Calculated properties

Task: estimate the rev-vdW-DF2 result for the decomposition of the MoCl adsorbate to Mo and Cl adatoms on molybdenum (111).
Answer: Mo-Cl bond length in the transition state (breaking bond) 3.20 Å, magnitude of the TS imaginary frequency with the slab atoms held fixed 42 1/cm, Q_ads^TS (Bader, net) -0.72 e and ZPE correction to the forward barrier -0.01 eV